{"formula": "PmAg₃Te₃ (promethium silver telluride)", "sg": "R3̄, #148", "xc": "py-sc-fermi, on r²SCAN's energies with HSE06's band edges", "log10 of the dissolved donor concentration in cm⁻³": 20.2}